Calculated properties

We ran r²SCAN on CdIn₂SiO₆ (space group No. 146) (biaxial ε_∥ = +0.75%, (0001) plane) and found that its strain energy is 1.616 meV per atom and its avg. in-plane stress (+ = tension) is 2.996 GPa.

When CoPS (space group Pmn21) (-2% uniaxial strain along [100]) is calculated with revTPSS, the strain energy is 3.858 meV per atom and the tension-positive uniaxial stress is -4.585 GPa.